Calculated properties

At the rev-vdW-DF2//r²SCAN+rVV10 level, the reaction MoO2Cl2 → MoO2Cl* + Cl* at a full inhibitor layer of 2,2,6,6-tetramethyl-3,5-heptanedione (enol) (bound by Hthd → C11H19O2* + ½ H2; 1.7 per nm²) on clean TiN(100) (1.78 nm² cell) (remark: not checked against measurements; its electronic state is in doubt; the top may be a constrained point on the way into the layer) shows an energy of the transition state with respect to the separated reactants of -0.79 eV and a change in transition-state energy due to the inhibitor (inhibited − uninhibited, most favorable site on each) of 2.46 eV. According to ωB97M-V//r²SCAN+rVV10, the reaction O-H* + HfCl4 → O-HfCl3* + HCl at a full inhibitor layer of FC6H4NH2 (bound by FC6H4NH2 + OH* → C6H5NF* + H2O; 3.3 per nm²), less one molecule per cell, on amorphous HfO$_2$ surface with an OH density of 6.7 nm⁻² (1.19 nm² cell) (remark: not checked against measurements; one patch of a glass that a learned potential made) has an energy of the transition state with respect to the separated reactants of -1.27 eV, an E$_{TS}$ − E$_{IS}$, with the adsorbed state as initial state (IS) of 1.76 eV, a change in transition-state energy due to the inhibitor (inhibited − uninhibited, most favorable site on each) of 0.34 eV, a ΔE$_{rxn}$ (separated reactants → adsorbed products) of -1.59 eV and a reaction energy from the separated reactants to the separated products of -1.42 eV. At the HSE06-D3(BJ)//r²SCAN+rVV10 level, the reaction O-H* + Ru(tmm)(CO)3 → O-Ru(CO)3(tmm·H)* (Ru(tmm)(CO)3 = tricarbonyl(trimethylenemethane)ruthenium) at a full inhibitor layer of 1,3-diisopropylimidazol-2-ylidene (bound by IiPr + H* → C9H17N2*; 0.7 per nm²) on amorphous SiO$_2$ surface with an OH density of 4.1 nm⁻² (1.45 nm² cell) (remark: not checked against measurements; one patch of a glass that a learned potential made; the slab has a lower form) shows an energy of the transition state with respect to the separated reactants of 0.43 eV, an E$_{TS}$ − E$_{IS}$, with the adsorbed state as initial state (IS) of 1.13 eV, a change in transition-state energy due to the inhibitor (inhibited − uninhibited, most favorable site on each) of 0.31 eV and a ΔE$_{rxn}$ (separated reactants → adsorbed products) of -0.76 eV. According to r²SCAN+rVV10, the reaction C3H8ClSi* + H2O → SiMe3Cl + OH* at a full inhibitor layer of chlorotrimethylsilane (bound by SiMe3Cl → SiC3H8Cl* + ½ H2; 2.5 per nm²) on clean (0001) surface of ruthenium (1.57 nm² cell) (remark: this method missed its lab check on layers' densities and losses; a barrierless path may exist; a higher saddle may lie on the way; other bonds change too; some of the layer's molecules broke further as it was packed) has an energy of the transition state with respect to the separated reactants of -0.21 eV and a largest local barrier along the path, from an on-path minimum of 0.67 eV. At the rev-vdW-DF2//r²SCAN+rVV10 level, the reaction [C6H5N]H* + Al(iBu)3 → [C6H5N]Al(iBu)2* + isobutane (Al(iBu)3 = triisobutylaluminium) at a full inhibitor layer of aniline (bound by aniline → C6H6N* + ½ H2; 5.4 per nm²), less one molecule per cell, on clean (111) surface of copper (1.48 nm² cell) (remark: not checked against measurements; a lower path may exist; from a constrained structure, not a true saddle) shows an energy of the transition state with respect to the separated reactants of 2.84 eV and an E$_{TS}$ − E$_{IS}$, with the adsorbed state as initial state (IS) of 3.47 eV. At the rev-vdW-DF2//r²SCAN+rVV10 level, the reaction HfCpCl3 → C5H4Cl3Hf* + H* (by C-H scission; HfCpCl3 = trichloro(cyclopentadienyl)hafnium) at a full inhibitor layer of butanethiol (bound by BuSH → C4H9S* + ½ H2; 6.1 per nm²), less one molecule per cell, on clean (110) surface of tungsten (1.48 nm² cell) (remark: not checked against measurements; the inhibitors move aside, over an unknown barrier; the reference layer relaxed to a lower form) shows an energy of the transition state with respect to the separated reactants of 1.00 eV, an E$_{TS}$ − E$_{IS}$, with the adsorbed state as initial state (IS) of 1.43 eV, a change in transition-state energy due to the inhibitor (inhibited − uninhibited, most favorable site on each) of 3.45 eV and a ΔE$_{rxn}$ (separated reactants → adsorbed products) of -0.20 eV. At the ωB97M-V//r²SCAN+rVV10 level, the reaction N-H* + Hf(NMe2)4 → N-Hf(NMe2)3* + HNMe2 (Hf(NMe2)4 = tetrakis(dimethylamido)hafnium) at a full inhibitor layer of (3-aminopropyl)triethoxysilane (bound by APTES → SiC9H22NO3* + H*; 1.7 per nm²), less one molecule per cell, on a-Si$_3$N$_4$ with an areal density of 4.3 per nm² for NH$_2$ and 4.3 per nm² for NH (1.16 nm² cell) (remark: not checked against measurements; its edge-sharing tetrahedra may be unusually reactive; one patch of a glass that a learned potential made; the slab has a lower form) shows an energy of the transition state with respect to the separated reactants of -0.87 eV, an E$_{TS}$ − E$_{IS}$, with the adsorbed state as initial state (IS) of 0.44 eV, a change in transition-state energy due to the inhibitor (inhibited − uninhibited, most favorable site on each) of 0.12 eV, a ΔE$_{rxn}$ (separated reactants → adsorbed products) of -1.11 eV and a reaction energy from the separated reactants to the separated products of -1.29 eV.